DFT results

## Bi2Zr5O13 [P21/c], (010) surface
r2SCAN meta-GGA results
ionization energy: 5.69 eV

## Hf₂N₄Th(130) [Cmcm]
r2SCAN meta-GGA results
ionization energy: 3.39 eV

## ilmenite-type MgSnO3 [R-3], (0001) surface
r2SCAN meta-GGA results
ionization energy: 6.22 eV

## SSe₃W₂(001) [Cmce]
r2SCAN meta-GGA results
ionization energy: 5.32 eV

## Be₂C₂Si(11-20) [P6₃cm]
r2SCAN meta-GGA results
ionization energy: 5.01 eV

## Bi₂O₇Sr₂(100) [Imma]
r2SCAN meta-GGA results
ionization energy: 5.87 eV

## CaGeOSe₂(001) [P2₁2₁2₁]
r²SCAN+rVV10 results
ionization energy: 5.69 eV

## F₃NU(11-23) [R-3c]
r²SCAN+rVV10 results
ionization energy: 8.35 eV